DFT results

When the reaction O-H* + HfCl4 → O-HfCl3* + HCl at a full inhibitor layer of (dimethylamino)trimethylsilane (bound by SiMe3(NMe2) + H* → SiC3H9* + C2H7N; 3.4 per nm²), less one molecule per cell, on a-InGaZnO₄ with a surface OH coverage of 6.9 per nm² (in-plane cell area 1.16 nm²) is calculated with ωB97M-V//r²SCAN+rVV10 (remark: not checked against measurements; from a constrained structure, not a true saddle; one patch of a glass that a learned potential made; the slab has a lower form; the top may be a constrained point on the way into the layer), the saddle-point energy relative to the isolated reactants is -0.36 eV and the ΔETS, inhibited minus uninhibited surface, each at its best site is 1.41 eV.
When an O atom (bonded to 2 Si at 1.64 to 1.70 Å with an angle of 102°; 3.6 Å from the defect's centre; 3.2 Å into the amorphous SiO2 from the electrode's outer plane) at Cl on O's site (2.0 Å into the amorphous SiO2 from the electrode's outer plane) in a stack of Mo(110)/a-SiO₂/Mo(110) MIM structure with 1.8 added oxygen atoms per nm² is calculated with r²SCAN ΔSCF (remark: atoms' shifts narrowly missed their lab check; one small model of the interface; the stack has a lower, rebuilt form; includes a wider rearrangement of the stack; atoms move off their sites; the shift's zero is unsure by a few tenths of an eV), the O 1s core-level shift relative to the mean binding energy 3 to 5.5 Å from the metal in defect-free amorphous SiO₂ is -1.46 eV.
We ran RPBE//rev-vdW-DF2 on the MoO₂Cl₂* + Zn* → MoO₂Cl* + ZnCl* step on the (110) surface of Mo (remark: only an estimate, as no saddle converged) and found that its activation barrier with respect to the separately adsorbed reactants is 0.47 eV.
We ran B2GP-PLYP-D3(BJ)//ωB97X-D3(BJ) on gaseous SiFBr (name: bromofluorosilylene) and found that its ionization energy without geometry relaxation is 10.13 eV and its first adiabatic ionization energy is 9.75 eV.
When the wet-etch step in which aqueous HF₂⁻ breaks the Si-Ge bond of the SiGe cluster model SiH(OH)₂-GeH₃ (plus 3 explicit H2O, etchant conc. 1 M, proceeding associatively) is calculated with LC-ωPBE-D3(BJ)/SMD//B3LYP-D4 (remark: this method missed its lab check; ωB97M-V's barriers for Ge and SiGe are far above those from measured etch rates), the Gibbs free energy barrier at 25 °C (largest rise from the reactants or any preceding minimum) is 57.8 kJ mol⁻¹ and the log10(k_Eyring/s⁻¹) per bond at 25 °C with 1 mol/L etchant is 2.7.
When the reaction C5H13O2Si* + H2 → C5H14O2Si + H* at a full inhibitor layer of trimethoxy(propyl)silane (bound by Si(nPr)(OMe)3 + H* → SiC5H13O2* + CH4O; 1.6 per nm²) on amorphous Ta2O5 with 4.7 OH per nm² (1.27 nm² cell) is calculated with r²SCAN+rVV10 (remark: this method missed its lab check on layers' densities and losses; one patch of a glass that a learned potential made; the slab has a lower form), the activation energy from the adsorbed state is 2.36 eV, the saddle-point energy relative to the isolated reactants is 2.30 eV, the reaction energy from the separated reactants to the adsorbed products is 1.33 eV, the overall reaction energy, separated reactants to separated products is 2.51 eV and the reaction energy for desorption of the gaseous product is 1.18 eV.
We ran harmonic transition-state theory on rev-vdW-DF2 on SiHN(CH₃)₂* → N(CH₃)₂* + SiH* on Si-terminated C54-TiSi₂(111) (remark: this method missed its lab check on barriers) and found that its log₁₀ of the forward rate constant kf (s⁻¹) at 200 °C is 6.1, its log₁₀ of the forward rate constant kf (s⁻¹) at 300 °C is 7.1, its log₁₀ of the forward rate constant kf (s⁻¹) at 400 °C is 7.8 and its log10 kb (s⁻¹ per site, unit coverages) at 300 °C is 8.1.
When the second transition state in the aqueous cleavage of the Si-O bond of Si(OSiH3)F2-OSiH3 (a cluster model of SiO2) by water (helped by acetic acid) (3 further explicit waters, etchant at 1 mol/L, associative path; at this point: 2 H transfers) is calculated with B3LYP-D4/C-PCM, the Si–O distance to the leaving group is 1.682 Å and the magnitude of the imaginary vibrational frequency is 649 cm⁻¹.
We ran PBEsol on anatase-type TiO₂ containing 2 interstitial H and 1 Ti-site Be for every 8 formula units (stress-free P1 structure, lowest-energy arrangement identified) (remark: not checked against measurements) and found that its lowest zone-centre optical mode frequency (26-atom cell, LO–TO splitting neglected) is 68 cm⁻¹ and its frequency of the highest zone-center optical mode (26 atoms per cell, no LO/TO splitting) is 3218 cm⁻¹.
We ran r²SCAN on slip by 1/2[11̄1] on the (110) plane in Nb (niobium metal) (Im3̄m) and found that its magnitude of the slip displacement vector is 2.861 Å.
We ran rev-vdW-DF2 on a supported Ti_3 cluster on bare GaAs(110) (lowest energy found, reactions with the surface allowed) (remark: the same calculation in r2SCAN+rVV10 missed its lab check; an atom lies within the surface; it reacts with the surface, and a lower structure may well be missing) and found that its energy per atom to break the cluster up completely into isolated adatoms on the surface is 1.00 eV, its ΔE per atom relative to bulk metal is 0.35 eV and its Eb = (E_slab + n E_atom − E_cluster/slab)/n is 5.03 eV.
When the reaction Si-O + HCl → Si-Cl + H-O of one molecule with one Si-O bond in fluorosilicate glass (SiOF) with 7% F (modelled as Si36F8O68) (at one 1.63 Å bond picked for a low transition state, with the attacked Si bonded to 4 O, and the leaving O to 2 Si at an angle of 132° to the bond) is calculated with r²SCAN+rVV10 (remark: the glass is a bond-switching model; the highest of 2 saddles; rough, as the saddle's unstable mode wasn't resolved), the ZPE correction to the TS energy (relative to the gas-phase molecule and the empty glass) is 0.13 eV.
When Sn on C's site in 4H-SiC (P63mc) (4H polytype, hexagonal (h) C site, charge +2, no free-carrier scattering, 1e20 defects/cm³, averaged over directions) is calculated with r²SCAN + T-matrix and Boltzmann transport (remark: this method missed its lab check on dopants that give free carriers; the defect's scattering is probably a little low; rough, as its electronic state depends on the k-points), the κ_lat at room temperature with boundary scattering (L = 20 nm) is 21.2 W m⁻¹ K⁻¹, the κ_lat at room temperature with boundary scattering (L = 100 nm) is 38.2 W m⁻¹ K⁻¹ and the κ_lat at room temperature with boundary scattering (L = 1000 nm) is 54.0 W m⁻¹ K⁻¹.
When one impact of a neutral 14.3 eV Xe atom on bare Pt(111) (incident at 45° from the normal, on a line that passes 0.89 Å from Pt at the top and 1.11 Å from Pt at the top, slab at 0 K, depths below the host's highest atom, negative above it) is calculated with r²SCAN molecular dynamics (remark: one trajectory, not a mean), the distance from the projectile to the nearest atom at 87.8 fs is 1.95 Å, the distance from the projectile to the nearest atom at 95.7 fs is 2.10 Å, the distance from the projectile to the nearest atom at 140.4 fs is 3.18 Å, the distance from the projectile to the nearest atom at 182.4 fs is 3.53 Å, the distance from the projectile to the nearest atom at 203.4 fs is 3.85 Å and the distance from the projectile to the nearest atom at 245.5 fs is 4.74 Å.
We ran ωB97M-V//ωB97X-D3(BJ) on the gas-phase dissociation Mo(C2H4)(CO)3 → Mo(CO)3 + C2H4 (remark: not checked against measurements) and found that its BDE(0 K) is 1.24 eV.
We ran r²SCAN on an O atom (bonded to 3 In and 1 Zn at 2.05 to 2.20 Å) in amorphous oxide of In and Zn in the atomic ratio 1:2 (quenched, defect-free, sample ID 2) (remark: such values missed their lab check; a learned potential made the glass) and found that its C_Q (e²qQ/h) of ¹⁷O is 2.23 MHz and its EFG tensor asymmetry is 0.77.